Compound & Symmetry & Method & Real part of the relative permittivity at 633 nm & Imaginary part of the dielectric function at 633 nm \\
\hline
Re$_{3}$Tc & No. 194 & r²SCAN & 2.2 & 26 \\
NbVNiRh & No. 47 & r²SCAN & -5.5 & 30 \\